Simulation summary

SnFe2ScO6 [R3, No. 146], neutral Fe_{Sc}, 40-atom supercell, referenced to the pure elements by DFT-HSE06 (remark: doubtful: it includes the strain energy of another functional's geometry) → E_form 5.23 eV